PBEsol on HSE06 geometries run on bilayer of a-Al2O3 on top of a-In3GaZn2O8, O vacancy (charge +2; 6.8 Å into the amorphous In3GaZn2O8 from the interface; nearest its centre are O at 1.7 Å, Zn at 2.2 Å and Zn at 2.4 Å) in a stack (remark: atoms' shifts narrowly missed their lab check; one small model of the interface; includes a wider rearrangement of the stack; an unsure alignment) finished: initial-state Ga 2p binding-energy shift caused by the defect (one atom 3.0 Å from the defect's centre) = 0.00 eV, initial-state O 1s binding-energy shift caused by the defect (one atom 3.1 Å from the defect's centre, the lower in value of 2 sorts there) = 0.03 eV, initial-state O 1s binding-energy shift caused by the defect (one atom 3.1 Å from the defect's centre, the higher in value of 2 sorts there) = 0.28 eV, initial-state O 1s binding-energy shift caused by the defect (one atom 3.2 Å from the defect's centre) = 0.53 eV, initial-state In 3d binding-energy shift caused by the defect (one atom 3.2 Å from the defect's centre) = 0.39 eV, initial-state O 1s binding-energy shift caused by the defect (one atom 3.3 Å from the defect's centre) = 0.38 eV